Q: What does harmonic transition-state theory on r2SCAN+rVV10//rev-vdW-DF2 give for the reaction Ir(EtCp)(chd)* → Ir(EtCp)* + chd* on Ir(111) precovered with 7.4 O per nm² (1.61 nm² cell, chd: 1,3-cyclohexadiene) (remark: the same calculation in rev-vdW-DF2 missed its lab check on clean surfaces' barriers; includes a transfer of charge that depends on the cell, and is probably overstated; an adsorbed state may be short-lived; DFT didn't follow the whole path; may be too fast, as any rise to the separated fragments isn't counted)?
A: The decadic logarithm of the forward rate coefficient in s⁻¹ at 200 °C is -0.3, the decadic logarithm of the forward rate coefficient in s⁻¹ at 300 °C is 1.9 and the decadic logarithm of the forward rate coefficient in s⁻¹ at 400 °C is 3.4.

Task: estimate the HSE06 on r2SCAN geometries result for an O atom (bonded to 1 In and 2 Ga at 1.83 to 2.23 Å) in amorphous In-Ga oxide (In:Ga = 1:2) (defect-free, quenched sample 8) (remark: such values missed their lab check; a learned potential made the glass).
Answer: electric quadrupole coupling constant C_Q of the O-17 nucleus -3.75 MHz

Task: estimate the BEEF-vdW on rescaled rev-vdW-DF2 geometries result for Mo in place of one N atom 0.8 Å below the N-terminated ε-TaN(10-11) surface (Mo relaxes off the site) (remark: the same calculation in rev-vdW-DF2 missed its lab check on pure metals; reference state: metastable, as a structure with a displaced host atom lies over 1 eV lower).
Answer: E$_{seg}$ (vs. equivalent site 4.8 Å deep, negative when this site is preferred) -5.97 eV

Task: estimate the LDA on r2SCAN+rVV10 geometries result for the Pd(111)/wz-Ga$_{0.67}$Sc$_{0.33}$N(0001)/Pd(111) heterostructure under short-circuit conditions (8 cation layers thick, ordered alloy with minority cations in zigzag chains, fcc Pd strained to match the film, abrupt interfaces, single domain) (remark: not checked against measurements).
Answer: through-thickness electric field in the film (positive along P, negative against it) -0.9 MV/cm

Task: estimate the DFT-PBEsol result for the band of the O-H stretch of weakly hydrogen-bonded OH bonded to Si (the lower in wavenumber of 2 such; one mode per cell) at the reacting site before the step O-SiMe3* + AlMe2(OiPr) → O-AlMe(OiPr)* + SiMe4 (earlier: SiMe3(NMe2) binds at O-H and loses NMe2 as HNMe2) on Q³ α-cristobalite SiO$_2$(101) surface (4.9 SiOH nm⁻²) (supercell cross-section 1.6 nm²).
Answer: bond length averaged over the stretching bonds 0.985 angstrom

Task: estimate the DFT-PBEsol result for mixed 1/2⟨111⟩ dislocation (character angle 71°) with an H interstitial in Ta [Im-3m] (b = 1/2⟨111⟩, ξ ∥ ⟨111⟩, (110) glide plane, defect repeated periodically every 8.5 Å along the line).
Answer: nearest-neighbor distance of H in the bulk 1.90 angstrom and Löwdin atomic charge on H (bulk) -0.10 e

Task: estimate the harmonic transition-state theory on RPBE//rev-vdW-DF2 result for the reaction Co(CO)3(NO)* → Co(CO)2(NO)* + CO* on Si-terminated CoSi2(111) precovered with 5.4 I per nm² (1.12 nm² cell) (remark: DFT didn't follow the whole path; may be too fast, as any rise to the separated fragments isn't counted).
Answer: log10 γ (reaction probability per gas-phase collision with the surface, no blocking by the layer, 300 °C) -29.6

Q: What does rev-vdW-DF2 give for the band of the antisymmetric C-H stretch of CH3 bonded to Si (the higher in wavenumber of 2 such; one mode per cell) at the reacting site after the step SiMe3(NMe2) → SiMe3* + NMe2* on uncovered hexagonal La$_2$O$_3$(0001) (supercell cross-section 1.2 nm²) (remark: such values missed their lab check in r2SCAN+rVV10; the product may have lower forms)?
A: The harmonic frequency is 3038 cm⁻¹.

Q: What does r2SCAN on PBEsol geometries give for a random distribution of interstitial nitrogen in IrAl [Pm-3m] (6.1 defects per 100 lattice sites, starting position selected by DFT screening) (remark: the interstitials may not be on their most stable site; many interstitials left their starting site; a cell changed shape, which a film might not allow; not fully relaxed)?
A: The energy shift per interstitial if initialised instead on the learned-potential site is 0.09 eV.

Task: estimate the optB88-vdW//rev-vdW-DF2 result for the dissociation of adsorbed Si$_2$H$_6$ into adsorbed SiH$_3$SiH$_2$ and H on Ni/Si-terminated NiSi(010) (b < a < c setting) (remark: the same calculation in rev-vdW-DF2 missed its lab check; an adsorbate has partly split; further bonds break past the saddle).
Answer: forward activation barrier from the adsorbed reactant 0.26 eV

Q: What does r2SCAN+rVV10 give for the band of the rock of CH2 bonded to C and Ru (mixed with the twist of CH2 bonded to C and Ru; the 2nd highest in wavenumber of 3 such; one mode per cell) at the reacting site after the step Ru(dmbd)(CO)3 → Ru(dmbd)(CO)2* + CO (dmbd = 2,3-dimethylbutadiene) on hydroxylated α-Al$_2$O$_3$(0001) (15.3 bridging OH/nm²) (supercell cross-section 1.4 nm²) (remark: such values missed their lab check in r2SCAN+rVV10; the product may have lower forms)?
A: The harmonic frequency is 818 cm⁻¹.

Q: What does r2SCAN+rVV10 give for an antipolar Pbca Hf$_{0.5}$Zr$_{0.5}$O$_2$ (210) slab in vacuum (8 cation layers) (10.0 x 5.2 x 5.1 Å reference cell for hkl, interleaved Hf and Zr planes, top and bottom surfaces each with 6 H$_2$O adsorbed per 73 Å² cell) (remark: not checked against measurements; sensitive to the arrangement of H)?
A: The cation interlayer relaxation Δd_7,8 vs. bulk (counted from the higher-E$_{vac}$ surface) is 2.5 %.

Q: What does PBEsol + Landauer transport give for the C11b WSi$_2$(110)/TaN(111)/C11b WSi$_2$(110) junction with 7 atomic layers of N-terminated rock-salt TaN (bottom-up layer order, 3:7:3 surface meshes in the common cell, largest strain 3.4%, in-plane misorientation of close-packed rows 19° between layers 1 and 2 and 19° between layers 2 and 3) (remark: the same calculation in r2SCAN missed its lab check on sharp joins of pure metals; an idealized interface; a layer is distorted or partly rebuilt; sensitive to the cell, as the crystal has few channels)?
A: The RA is 35.9 fΩ m² and the Landauer conductance per unit cross-sectional area is 0.02328 ×10¹⁵ S/m².

Q: What does DD-RSH-CAM give for B on As's site in Al4Sb3As [P-43m] (an ordered alloy)?
A: The r$_{min}$(B–Al), charge state q = 0 is 2.12 angstrom, the boron displacement from the lattice site in the 0 charge state is 0.06 angstrom, the r$_{min}$(B–Al), charge state q = -1 is 2.11 angstrom and the boron displacement from the lattice site in the -1 charge state is 0.00 angstrom.

Q: What does DFT-HSE06 give for C on Y's site in orthorhombic YF3 [Pnma]?
A: The r$_{min}$(C–F), charge state q = +1 is 1.27 angstrom, the carbon displacement from the lattice site in the +1 charge state is 1.03 angstrom, the r$_{min}$(C–F), charge state q = -1 is 1.23 angstrom, the carbon displacement from the lattice site in the -1 charge state is 1.34 angstrom, the r$_{min}$(C–F), charge state q = -2 is 1.30 angstrom and the carbon displacement from the lattice site in the -2 charge state is 1.82 angstrom.

Q: What does RPBE//rev-vdW-DF2 give for the reaction AlH3(N(CH3)3)* → AlH3* + N(CH3)3* on Al-terminated Al3Ta(110) precovered with 7.2 Br per nm² (1.4 nm² cell) (remark: the layer has a lower arrangement that the search missed; the surface itself rearranges; may include a further rebuilding of the surface; the saddle is mainly another motion than the bond's breaking; it binds differently on the clean surface)?
A: The E$_{TS}$(covered) − E$_{TS}$(clean), both relative to the gas phase is 1.05 eV.